Relaxed structures from a DFT study of these cases:
- an O vacancy near the interface of amorphous Al2O3 on amorphous InGaZnO4
- an O vacancy with added S near the interface of amorphous Al2O3 on amorphous InGaZnO4

They can include metastable forms and reference structures, such as a clean host or a free molecule. Learned potentials proposed many of the starting structures, and made any amorphous part.

A periodic cell (Al52Ga20In20O157SZn20, charge +5, net moment 1 μB), relaxed in r2SCAN:
270
Lattice="11 0 0 0 11 0 0 0 25.6374" pbc="T T T"
O 7.543 9.513 0.237
Ga 8.307 3.748 0.291
O 0.254 9.935 0.269
In 2.591 3.946 0.551
Zn 3.548 0.508 0.708
O 5.668 7.208 0.678
Zn 6.949 0.289 0.761
In 9.38 9.108 1.025
Ga 5.696 5.314 1.07
O 9.012 5.287 1.147
In 3.565 7.519 1.135
O 5.809 3.263 1.175
In 10.965 6.149 1.186
O 1.387 7.737 1.188
O 3.843 5.379 1.433
O 9.107 2.627 1.562
Zn 10.988 2.927 1.657
O 0.451 0.998 1.775
O 3.191 2.164 1.784
O 3.261 9.886 1.755
Zn 1.395 9.652 1.88
O 0.981 4.466 2.223
O 5.714 0.315 2.403
O 8.699 10.67 2.398
Ga 5.489 2.153 2.537
O 9.612 7.575 2.507
O 6.397 5.617 2.853
Zn 8.422 5.885 2.927
Ga 10.278 0.366 3.011
O 4.288 7.758 3.135
Zn 8.641 2.946 3.363
O 0.282 9.773 3.507
Ga 2.744 2.05 3.561
In 4.212 9.943 3.607
O 6.959 2.215 3.741
O 0.967 6.728 3.764
Zn 4.885 4.817 3.874
O 4.472 2.794 3.992
Ga 1.351 4.903 4.015
Ga 10.637 8.001 3.978
In 7.313 0.035 4.064
Zn 2.802 7.178 4.223
In 6.086 7.436 4.22
O 9.359 4.445 4.327
O 9.929 1.502 4.409
O 1.537 3.029 4.495
O 2.894 0.488 4.56
O 3.155 5.266 4.643
O 5.982 9.509 4.581
O 8.015 6.949 4.862
Zn 1.451 10.118 5.033
O 2.892 8.862 5.153
Ga 5.799 2.588 5.419
Zn 10.717 3.225 5.361
O 6.149 4.415 5.451
O 8.626 10.075 5.465
O 10.63 8.197 5.791
O 6.724 1.104 5.934
In 8.202 5.08 5.924
O 0.768 4.902 5.988
O 5.29 7.022 6.116
In 9.765 0.55 6.346
In 2.72 4.105 6.468
Zn 2.882 0.917 6.63
In 8.627 8.255 6.556
O 4.316 2.548 6.711
Zn 0.232 6.569 6.726
O 0.777 10.792 6.734
In 3.816 8.188 6.907
O 9.849 2.596 7.022
Zn 5.634 5.419 7.188
O 4.226 10.402 7.314
O 9.299 6.321 7.359
In 6.419 10.746 7.399
O 1.888 2.472 7.506
O 1.692 7.69 7.599
O 7.357 4.343 7.745
O 3.738 5.341 7.821
O 7.094 8.849 7.888
Ga 0.812 9.316 7.851
O 8.489 0.41 8.041
In 8.048 2.483 8.451
Ga 4.39 2.263 8.557
In 0.238 2.997 8.633
O 10.132 9.052 8.631
O 6.104 1.578 8.704
Zn 8.445 5.459 8.987
O 4.143 8.248 8.996
Ga 3.907 10.142 9.213
O 3.415 0.944 9.399
O 5.967 6.016 9.396
O 1.921 9.723 9.356
O 9.398 3.755 9.598
Ga 4.28 5.329 9.596
Zn 2.228 7.655 9.572
In 6.247 8.062 9.628
In 9.381 10.807 9.831
O 10.873 1.267 9.866
O 4.146 3.494 9.925
Zn 1.602 0.463 10.125
Ga 10.056 7.912 10.135
O 8.416 7.047 10.168
O 5.6 10.08 10.222
O 1.233 3.763 10.334
O 0.551 6.934 10.407
Zn 6.3 0.932 10.554
O 8.163 1.381 10.583
O 3.249 6.371 10.783
Ga 2.786 2.925 11.094
O 9.863 9.383 11.301
In 9.673 2.587 11.42
In 1.245 5.417 11.639
O 2.186 1.331 11.746
Zn 7.774 6.599 11.926
Ga 4.13 7.442 12.041
O 5.966 7.689 12.043
O 3.426 9.211 11.964
O 5.227 1.269 12.099
O 7.402 4.68 12.287
Zn 4.886 10.412 12.319
O 2.836 4.174 12.406
S 5.831 4.338 12.418
O 9.927 4.176 12.76
O 10.241 1.133 12.856
Ga 9.882 9.069 13.122
Ga 1.069 1.196 13.171
O 8.386 7.903 13.223
O 0.576 8.218 13.437
Ga 2.276 9.066 13.421
Ga 6.02 2.129 13.465
O 5.397 5.222 13.644
O 3.247 7.117 13.596
O 7.794 2.424 13.711
O 0.861 5.528 13.722
Al 8.403 4.139 13.842
Ga 6.685 8.393 13.756
Zn 3.386 5.033 13.936
O 6.184 10.154 13.899
O 1.596 10.701 14.01
O 1.057 2.601 14.302
Al 0.078 4.049 14.298
O 9.585 10.034 14.632
Al 0.682 6.963 14.718
In 9.325 1.186 14.833
O 7.724 5.536 14.855
O 5.325 1.546 15.12
O 9.539 3.603 15.099
O 3.184 9.18 15.094
O 5.791 7.562 15.188
Al 5.926 5.657 15.497
Al 3.666 7.504 15.495
Al 6.155 10.969 15.513
O 10.214 7.213 15.619
O 4.106 5.755 15.676
O 3.112 3.493 15.772
Al 2.071 10.416 15.764
O 1.962 6.815 15.879
O 7.762 0.437 16.119
Al 1.446 2.543 16.113
O 0.732 4.303 16.137
Al 8.632 6.495 16.123
Al 9.887 8.985 16.064
O 2.354 1.051 16.278
Al 4.649 2.769 16.308
Al 2.446 5.095 16.321
O 8.222 8.302 16.332
O 5.925 4.038 16.398
O 0.55 9.628 16.391
O 10.645 1.854 16.583
O 5.561 9.78 16.687
Al 9.804 3.502 16.866
Al 6.541 8.22 16.884
O 8.997 5.126 17.24
O 6.803 6.343 17.206
O 8.106 2.801 17.386
O 4.012 7.728 17.372
Al 7.283 4.36 17.54
O 2.792 10.179 17.639
Al 7.896 1.114 17.776
O 4.417 1.981 17.846
Al 4.295 9.38 17.881
O 2.527 5.238 18.045
Al 2.72 1.106 18.131
O 1.619 2.608 18.077
Al 1.025 9.582 18.109
Al 2.795 6.932 18.422
O 6.5 0.474 18.645
Al 10.933 1.742 18.641
O 10.375 3.494 18.604
O 1.402 7.959 18.643
O 10.214 9.079 18.551
O 9.352 0.753 18.721
O 6.708 8.471 18.669
O 0.941 0.198 18.847
Al 1.16 4.279 18.772
O 0.122 5.734 19.03
Al 7.205 6.771 19.137
Al 10.702 7.435 19.242
O 7.426 4.79 19.28
Al 9.428 5.035 19.269
Al 5.194 1.545 19.441
O 8.954 6.851 19.37
O 4.579 9.384 19.671
Al 9.496 10.273 19.665
O 3.442 0.942 19.822
Al 6.409 9.95 19.823
O 3.489 6.777 20.02
O 1.879 4.217 20.433
O 5.957 6.415 20.361
O 0.471 1.903 20.459
O 6.006 2.835 20.454
O 8.022 10.135 20.53
Al 0.986 0.199 20.745
Al 6.139 4.65 20.8
Al 4.859 7.783 20.811
O 5.617 0.387 20.895
O 2.15 9.829 20.889
O 9.711 4.668 20.999
O 0.137 7.5 21.047
Al 3.837 10.579 20.951
Al 2.958 5.472 21.054
O 10.495 10.295 21.087
Al 1.304 2.953 21.546
O 6.207 8.803 21.492
O 4.363 4.591 21.67
Al 6.585 1.688 21.836
Al 10.99 5.673 21.879
Al 1.757 8.305 21.855
O 1.717 6.361 22.046
O 3.61 8.215 22.088
Al 7.606 9.626 22.178
O 8.248 2.332 22.272
O 7.156 4.86 22.322
Al 8.796 4.138 22.435
O 2.708 2.437 22.537
O 0.992 0.501 22.558
O 0.484 4.009 22.681
O 3.9 10.954 22.773
Al 10.61 10.261 22.907
Al 4.137 3.38 22.953
O 9.085 9.078 23.013
O 7.024 0.123 23.057
O 9.765 5.949 23.128
O 5.603 2.409 23.155
Al 2.482 0.838 23.341
O 0.802 8.902 23.309
Al 6.577 5.778 23.734
O 5.012 6.434 23.652
Al 4.159 7.917 23.712
Al 9.267 7.467 23.806
Al 5.37 10.851 23.786
Al 8.65 1.66 23.888
O 9.996 0.533 24.212
O 9.32 3.526 24.212
O 7.568 7.189 24.228
O 5.355 9.145 24.283
Al 0.103 3.939 24.374
O 4.048 3.495 24.722
O 2.826 8.06 24.827
O 2.154 0.518 25.001
Al 5.701 2.65 25.046
O 6.721 4.635 25.122
Al 1.044 8.417 25.056
O 7.482 1.968 25.208
O 1.009 5.159 25.248
O 10.283 7.673 25.248
Al 6.543 8.243 25.235
O 5.188 0.823 25.277
O 0.626 2.591 25.381
Al 0.449 0.762 25.525

A periodic cell (Al52Ga20In20O157SZn20, charge +6), relaxed in r2SCAN:
270
Lattice="11 0 0 0 11 0 0 0 25.6374" pbc="T T T"
O 7.517 9.481 0.24
Ga 8.314 3.738 0.259
O 0.247 9.925 0.266
In 2.595 3.93 0.462
O 5.632 7.2 0.635
Zn 6.971 0.272 0.732
Zn 3.541 0.497 0.676
Ga 5.754 5.33 0.984
In 9.366 9.109 0.997
O 5.84 3.271 1.12
O 8.978 5.298 1.128
In 3.555 7.529 1.139
In 10.93 6.154 1.155
O 1.378 7.721 1.208
O 3.88 5.323 1.484
O 9.124 2.649 1.562
Zn 0.012 2.952 1.613
O 0.433 1.013 1.745
O 3.119 2.186 1.694
O 3.249 9.872 1.74
Zn 1.372 9.654 1.869
O 0.92 4.522 2.259
O 5.704 0.323 2.435
O 8.631 10.698 2.375
Ga 5.551 2.173 2.485
O 9.534 7.599 2.54
O 6.367 5.651 2.835
Ga 10.204 0.438 2.943
Zn 8.338 5.959 2.851
O 4.224 7.722 3.175
Zn 8.656 3.058 3.339
Zn 4.56 4.904 3.404
Ga 2.735 2.123 3.47
O 0.206 9.823 3.467
In 4.21 9.958 3.568
O 6.984 2.291 3.695
O 4.466 2.929 3.825
O 0.899 6.828 3.865
Ga 1.258 5 4.016
Ga 10.545 8.086 4.001
In 7.245 0.003 4.059
O 9.393 4.532 4.342
Zn 2.721 7.284 4.311
O 2.862 0.548 4.447
O 9.93 1.573 4.369
In 5.954 7.341 4.364
O 1.57 3.087 4.516
O 3.094 5.348 4.615
O 5.899 9.464 4.653
Zn 1.383 10.223 4.945
O 7.905 7.052 5.013
O 2.865 9.009 5.166
Ga 5.821 2.73 5.26
Zn 10.707 3.281 5.335
O 6.216 4.51 5.517
O 8.591 10.126 5.465
O 6.581 1.13 5.804
O 10.604 8.319 5.824
In 8.245 5.167 5.949
O 0.794 4.961 6.03
In 9.716 0.633 6.282
In 2.708 4.053 6.288
O 5.029 6.997 6.267
Zn 2.849 0.983 6.44
O 4.258 2.547 6.412
In 8.593 8.353 6.627
Zn 0.26 6.671 6.698
O 0.739 10.897 6.671
In 3.804 8.489 6.934
O 9.93 2.638 7.021
Zn 5.7 5.435 7.242
O 9.371 6.432 7.372
In 6.321 10.986 7.427
O 4.097 10.701 7.46
O 2.045 2.48 7.567
O 1.708 7.826 7.609
O 7.462 4.511 7.834
Ga 0.776 9.433 7.791
O 8.392 0.594 7.964
O 7.117 9.133 8.028
Ga 4.25 2.558 8.291
O 4.102 4.457 8.292
In 8.032 2.627 8.475
O 5.997 1.883 8.597
In 0.285 2.827 8.66
O 10.132 9.13 8.656
Zn 8.674 5.535 9.018
O 4.043 8.508 9.023
O 6.022 6.361 9.234
O 1.863 9.96 9.335
Ga 3.708 10.485 9.332
O 9.464 3.733 9.633
Zn 2.3 7.763 9.58
O 3.605 1.536 9.725
In 6.082 8.365 9.66
In 9.082 10.784 9.742
Ga 4.613 5.395 9.792
O 10.653 1.194 9.92
O 8.64 7.06 10.235
Ga 10.227 7.957 10.166
O 5.417 10.377 10.224
O 1.355 3.62 10.272
O 0.727 6.96 10.411
Zn 5.991 1.299 10.492
O 7.952 1.373 10.602
Zn 0.857 10.863 10.67
O 5.503 4.024 10.819
O 3.37 6.353 10.756
Ga 2.658 2.478 11.064
O 10.164 9.545 11.279
In 9.555 2.501 11.439
In 1.485 5.307 11.521
O 1.934 0.969 11.779
Zn 7.763 6.689 11.875
O 3.403 9.202 11.925
O 5.988 7.909 11.959
Ga 4.186 7.421 12.095
O 5.058 1.337 12.204
O 3 3.862 12.222
O 7.374 4.726 12.215
S 5.884 4.249 12.276
Zn 4.835 10.428 12.292
O 9.854 4.099 12.757
O 5.16 5.434 12.823
O 10.133 1.076 12.927
O 8.388 8.019 13.135
Ga 9.953 9.088 13.121
Ga 0.954 1.061 13.305
O 0.579 8.143 13.358
Ga 2.303 8.999 13.435
Ga 6.021 1.855 13.598
O 0.973 5.372 13.585
O 3.173 7.168 13.551
O 7.707 2.413 13.723
Al 8.358 4.107 13.843
Ga 6.715 8.487 13.764
Zn 3.42 4.511 13.921
O 6.175 10.252 13.927
O 1.516 10.567 14.092
Al 0.051 3.977 14.236
O 1.087 2.558 14.265
Al 0.719 6.836 14.572
O 9.615 9.977 14.664
O 7.611 5.489 14.813
In 9.279 1.115 14.909
O 9.512 3.573 15.082
O 5.837 7.568 15.146
O 3.239 9.149 15.102
O 5.304 1.489 15.258
O 4.166 5.659 15.406
Al 3.655 7.431 15.415
O 10.222 7.085 15.462
Al 6.117 10.913 15.629
O 3.135 3.447 15.704
Al 5.939 5.707 15.681
O 1.971 6.728 15.775
Al 2.09 10.325 15.824
Al 9.959 8.866 16.038
Al 1.408 2.472 16.115
O 0.734 4.251 16.054
Al 8.655 6.416 16.068
O 7.746 0.35 16.162
O 2.337 0.993 16.28
Al 2.405 5.052 16.259
O 8.292 8.211 16.328
Al 4.635 2.748 16.403
O 0.578 9.508 16.426
O 10.627 1.808 16.53
O 5.889 4.034 16.484
O 5.561 9.681 16.728
Al 9.782 3.446 16.852
Al 6.621 8.203 16.92
O 8.947 5.056 17.183
O 6.774 6.34 17.212
O 3.997 7.595 17.32
O 8.092 2.715 17.353
Al 7.293 4.263 17.588
O 2.803 10.109 17.639
Al 7.884 1.047 17.824
O 4.36 1.958 17.912
Al 4.27 9.245 17.884
O 1.599 2.579 18.045
O 2.569 5.16 17.973
Al 2.682 1.035 18.166
Al 1.029 9.508 18.163
Al 2.811 6.834 18.452
O 6.46 0.423 18.636
O 10.348 3.439 18.579
O 1.445 7.886 18.64
O 10.253 9.028 18.607
O 9.359 0.702 18.722
Al 10.925 1.707 18.68
O 6.759 8.436 18.686
O 0.958 0.176 18.818
Al 1.182 4.253 18.768
O 0.129 5.69 18.886
Al 7.233 6.734 19.168
O 7.442 4.729 19.287
Al 9.468 5.011 19.262
O 8.967 6.79 19.323
Al 10.734 7.377 19.32
Al 5.154 1.465 19.491
O 4.58 9.285 19.657
Al 9.496 10.217 19.683
Al 6.394 9.896 19.842
O 3.414 0.835 19.854
O 3.502 6.694 20.047
O 0.5 1.88 20.445
O 1.894 4.214 20.429
O 5.974 6.359 20.356
O 6.021 2.763 20.451
O 8.01 10.12 20.527
Al 0.992 0.165 20.748
Al 6.156 4.588 20.796
Al 4.873 7.715 20.827
O 2.081 9.739 20.85
O 5.609 0.31 20.905
O 9.781 4.691 20.979
O 0.128 7.426 21.044
Al 3.784 10.424 20.979
O 10.464 10.345 21.101
Al 2.97 5.441 21.157
Al 1.304 2.948 21.538
O 6.234 8.742 21.486
O 4.415 4.533 21.662
Al 6.623 1.628 21.826
Al 1.679 8.153 21.807
Al 0.083 5.75 21.877
O 3.62 8.275 22.043
O 1.852 6.269 22.236
Al 7.618 9.594 22.174
O 8.278 2.321 22.26
O 7.203 4.833 22.294
Al 8.875 4.153 22.41
O 2.709 2.424 22.535
O 1.006 0.467 22.554
O 0.454 3.96 22.667
O 3.888 10.928 22.776
Al 4.162 3.328 22.924
Al 10.622 10.228 22.894
O 7.035 0.094 23.048
O 9.091 9.067 23.025
O 5.615 2.339 23.146
O 9.813 5.902 23.157
Al 2.484 0.821 23.327
O 0.792 8.857 23.306
O 5.039 6.465 23.583
Al 6.596 5.78 23.665
Al 4.133 7.923 23.672
Al 9.294 7.443 23.778
Al 5.372 10.848 23.763
Al 8.686 1.667 23.872
O 10.015 0.528 24.217
O 9.331 3.509 24.223
O 7.585 7.179 24.203
O 5.341 9.143 24.264
Al 0.104 3.956 24.35
O 4.089 3.5 24.692
O 2.834 8.046 24.841
O 2.149 0.507 24.99
Al 5.723 2.62 25.011
Al 1.048 8.402 25.038
O 6.74 4.65 25.073
O 7.501 1.953 25.196
Al 6.53 8.225 25.184
O 5.205 0.803 25.286
O 1.02 5.154 25.261
O 10.277 7.657 25.258
O 0.651 2.606 25.362
Al 0.445 0.763 25.495

A periodic cell (Al52Ga20In20O157SZn20, charge +6), relaxed in r2SCAN:
270
Lattice="11 0 0 0 11 0 0 0 25.6374" pbc="T T T"
Ga 8.335 3.688 0.291
O 7.554 9.471 0.269
O 0.302 9.926 0.271
Zn 6.919 0.258 0.604
In 2.63 3.931 0.555
O 5.673 7.191 0.635
Zn 3.57 0.459 0.68
Ga 5.77 5.314 1.038
In 9.429 9.07 0.955
O 9.094 5.232 1.069
In 0.018 6.139 1.114
In 3.62 7.528 1.139
O 5.912 3.221 1.212
O 1.447 7.715 1.165
O 9.077 2.595 1.646
O 3.931 5.325 1.558
Zn 10.955 2.947 1.656
O 0.518 1.025 1.786
O 3.292 2.114 1.807
O 3.283 9.89 1.806
Zn 1.421 9.613 1.87
O 1.015 4.473 2.186
O 5.755 0.247 2.329
O 8.849 10.573 2.404
Ga 5.44 2.081 2.515
O 9.632 7.539 2.477
O 6.482 5.68 2.81
Zn 8.479 5.827 2.819
Ga 10.379 0.37 3.019
O 4.372 7.816 3.164
Zn 8.548 2.875 3.437
O 0.341 9.767 3.518
Ga 2.726 2.041 3.567
Zn 4.818 4.832 3.65
O 1.017 6.787 3.722
In 4.171 9.978 3.683
In 7.376 10.932 3.815
O 6.903 2.019 3.871
Ga 10.654 8.003 3.937
O 4.462 2.797 3.971
Ga 1.374 4.952 3.956
Zn 2.839 7.22 4.213
In 6.14 7.453 4.23
O 9.305 4.448 4.255
O 9.932 1.451 4.435
O 1.522 3.069 4.448
O 2.861 0.528 4.647
O 3.175 5.313 4.615
O 5.97 9.658 4.71
O 8.061 7.075 4.92
Zn 1.452 10.119 5.082
O 2.903 8.868 5.196
Zn 10.734 3.261 5.324
O 6.138 4.473 5.284
Ga 5.715 2.667 5.416
O 8.375 10.194 5.645
O 10.64 8.295 5.757
O 0.735 5.011 5.858
In 8.228 5.161 5.862
O 5.401 7.161 6.157
In 9.704 0.63 6.408
O 6.694 1.552 6.468
In 2.644 4.245 6.462
O 4.175 2.708 6.716
Zn 0.278 6.643 6.707
In 8.722 8.245 6.653
Zn 2.598 1.123 6.775
O 0.748 10.871 6.765
O 9.687 2.73 6.909
Zn 5.555 5.404 6.949
In 6.512 10.512 6.857
In 3.798 8.133 6.967
O 4.464 10.242 7.284
O 1.581 2.713 7.413
O 9.405 6.302 7.378
O 7.244 4.613 7.648
O 1.689 7.753 7.626
O 3.743 5.582 7.722
Ga 0.802 9.379 7.875
O 7.216 8.868 7.982
O 8.437 0.5 8.126
In 7.774 2.566 8.083
Ga 4.37 2.405 8.548
In 10.983 3.05 8.637
O 10.109 9.076 8.605
O 3.242 0.974 8.886
Zn 8.462 5.419 8.969
O 4.198 8.304 9.094
Ga 3.978 10.227 9.115
O 6.04 2.275 9.175
O 1.958 9.769 9.341
O 9.104 3.612 9.543
Ga 4.143 5.427 9.532
In 6.253 7.955 9.524
Zn 2.161 7.783 9.65
O 10.837 1.258 9.825
O 3.677 3.64 9.753
O 5.848 5.968 9.841
In 9.318 10.809 9.868
Zn 1.599 0.529 10.038
O 8.348 7.019 10.126
Ga 9.971 7.922 10.107
O 0.462 6.955 10.342
O 5.431 10.388 10.381
Zn 6.416 1.04 10.533
O 0.815 3.779 10.48
O 3.088 6.416 10.739
Ga 2.475 3.086 11.044
O 8.185 1.04 11.078
O 9.843 9.336 11.315
In 9.617 2.547 11.416
O 2.253 1.379 11.652
In 1.073 5.527 11.684
Zn 7.6 6.58 11.85
O 5.732 2.529 12.044
Ga 4.071 7.379 11.992
O 3.378 9.147 11.959
S 5.739 4.091 12.123
O 5.909 7.808 12.091
O 7.213 4.579 12.201
Zn 5.123 9.994 12.244
O 2.693 4.284 12.364
O 9.81 4.174 12.72
O 10.309 1.143 12.89
Ga 1.134 1.232 13.131
Ga 9.867 8.999 13.136
O 8.376 7.794 13.195
Ga 2.254 9.116 13.406
O 0.601 8.215 13.454
O 3.388 6.931 13.588
O 5.387 4.117 13.671
O 0.704 5.583 13.72
O 7.849 2.435 13.885
Al 8.397 4.168 13.871
Zn 3.441 4.888 13.934
Ga 6.751 8.327 13.868
O 6.184 10.127 13.895
Ga 6.105 2.262 13.966
O 1.677 10.76 14
O 1.115 2.647 14.254
Al 0.081 4.062 14.312
O 9.568 9.929 14.67
In 9.394 1.064 14.843
O 7.599 5.525 14.843
Al 0.673 6.976 14.768
O 3.183 9.111 15.046
O 9.556 3.773 15.122
O 5.768 7.516 15.219
O 5.235 1.421 15.276
Al 3.708 7.434 15.444
O 4.17 5.664 15.625
Al 6.152 10.864 15.57
Al 5.938 5.632 15.73
O 10.219 7.184 15.695
O 3.126 3.454 15.774
O 2.017 6.752 15.828
Al 2.118 10.394 15.764
O 7.753 0.368 16.112
Al 1.444 2.514 16.102
O 0.775 4.278 16.13
Al 8.633 6.438 16.128
Al 9.891 8.942 16.198
O 2.367 1.032 16.293
Al 2.454 5.058 16.321
O 8.172 8.237 16.287
O 0.593 9.596 16.347
O 10.633 1.842 16.471
Al 4.58 2.734 16.454
O 5.914 3.95 16.504
O 5.547 9.696 16.709
Al 9.79 3.465 16.857
Al 6.529 8.162 16.941
O 8.932 5.068 17.246
O 6.752 6.298 17.261
O 8.114 2.717 17.36
O 4.021 7.651 17.364
Al 7.295 4.241 17.635
O 2.812 10.137 17.612
Al 7.887 1.043 17.784
Al 4.28 9.3 17.904
O 4.358 1.949 17.96
O 2.583 5.185 18.037
O 1.592 2.572 18.072
Al 1.052 9.539 18.076
Al 2.681 1.05 18.182
O 10.196 9.04 18.42
Al 2.809 6.875 18.46
O 6.474 0.428 18.637
O 10.354 3.44 18.586
O 1.424 7.926 18.605
O 9.372 0.701 18.683
Al 10.934 1.72 18.695
O 6.728 8.427 18.695
O 0.952 0.164 18.811
Al 1.176 4.264 18.763
O 0.123 5.703 18.861
Al 9.464 5.028 19.246
Al 7.224 6.729 19.183
O 7.445 4.73 19.329
O 8.962 6.822 19.316
Al 10.733 7.387 19.271
Al 5.165 1.468 19.518
Al 9.512 10.212 19.628
O 4.587 9.316 19.672
Al 6.408 9.907 19.842
O 3.403 0.837 19.883
O 3.486 6.732 20.063
O 1.872 4.224 20.441
O 5.969 6.361 20.379
O 0.503 1.863 20.453
O 6.024 2.776 20.47
O 8.039 10.105 20.501
Al 1.018 0.148 20.729
Al 6.164 4.595 20.832
Al 4.883 7.728 20.828
O 2.105 9.726 20.845
O 5.63 0.324 20.917
O 9.79 4.71 20.959
O 0.147 7.438 20.998
Al 3.79 10.426 20.989
O 10.494 10.3 21.05
Al 2.97 5.444 21.152
Al 1.301 2.944 21.542
O 6.25 8.756 21.483
O 4.408 4.543 21.689
Al 6.641 1.657 21.843
Al 0.09 5.757 21.844
Al 1.701 8.148 21.788
O 3.646 8.278 22.055
O 1.847 6.272 22.232
Al 7.641 9.605 22.158
O 8.307 2.332 22.261
O 7.227 4.832 22.321
Al 8.919 4.169 22.416
O 1.022 0.452 22.537
O 2.705 2.444 22.564
O 0.415 3.932 22.664
O 3.893 10.933 22.774
Al 10.645 10.218 22.869
O 7.056 0.104 23.038
Al 4.16 3.348 22.967
O 9.108 9.066 23.015
O 9.825 5.903 23.13
O 5.629 2.373 23.162
Al 2.49 0.828 23.327
O 0.819 8.855 23.286
O 5.08 6.469 23.607
Al 6.626 5.761 23.707
Al 4.184 7.933 23.673
Al 5.387 10.855 23.733
Al 9.324 7.439 23.764
Al 8.732 1.682 23.869
O 10.046 0.521 24.215
O 9.355 3.501 24.246
O 7.63 7.156 24.236
O 5.399 9.153 24.256
Al 0.14 3.938 24.365
O 4.101 3.498 24.748
O 2.897 8.096 24.841
O 2.176 0.53 24.997
Al 5.75 2.652 25.041
Al 1.106 8.412 25.014
O 6.732 4.606 25.112
O 5.204 0.814 25.249
O 7.526 1.941 25.186
O 1.097 5.143 25.22
O 10.339 7.653 25.222
Al 6.57 8.22 25.19
O 0.644 2.6 25.413
Al 0.476 0.763 25.519
